RbCdTlCl<sub>6</sub> (P312) by HSE06 → formation energy from the elements -1.25 eV/atom
Hf2Nb2CN2 (Imm2) by MACE-MPA-0 (machine-learned potential) → Hill-averaged shear modulus G<sub>H</sub> 123.0 GPa, VRH Young's modulus 317.1 GPa, ν<sub>H</sub> 0.289, longitudinal sound speed in the polycrystalline material 6.211 km/s, v<sub>t</sub> (polycrystal) 3.384 km/s, elastic Debye temperature θ<sub>D</sub> 479.5 K
CuAlSn2O6 (R3), at 8 GPa by LDA → D(E) averaged from about 0.2 eV below to about 0.2 eV above E<sub>F</sub> 0.674 states/eV per atom
B1 InSe by OFR2 → D(E) averaged from about 0.2 eV below to about 0.2 eV above E<sub>F</sub> 0.493 states/eV per atom, average electron speed at the Fermi level 8.379 10⁵ m/s